Calculated properties

Q: What does r2SCAN+rVV10 give for the band of the umbrella of SiH3 bonded to Ge (one mode per cell) at the reacting site after the step SiH4(g) → SiH3* + H* (at two bonded surface atoms (bare Ge and bare Ge)) on otherwise H-terminated Si(110) (cell area 1.3 nm²) (remark: the product may have lower forms)?
A: The wave number (harmonic) is 862 1/cm and the harmonic frequency of the deuterated isotopologue (D replacing H) is 637 1/cm.

Q: What does PBEsol at r2SCAN's lattice give for a C–vacancy defect pair (C_{Si}–v_{Si}) in quartz (SiO2) (space group P3221, #154) (charge 0, C1 symmetry, local vibrational mode: the 3rd highest of 5, in a phonon gap) (remark: its lab check passed, but had no case like this; may depend on the cell's size and k-points)?
A: The wave number within the harmonic approximation is 913 1/cm.